First-principles data

One impact of a neutral 50 eV Xe atom on fluorinated monoclinic HfO2(-111) surface with 18.3 F atoms per nm² (straight down the normal, aimed 1.14 Å off the F atom sitting 1.0 Å above the top and 1.30 Å off the Hf atom sitting 0.5 Å below the top, slab at 0 K) was studied in r2SCAN molecular dynamics (remark: one trajectory, not a mean), where its greatest recoil energy of any of the slab's F atoms equals 5.09 eV.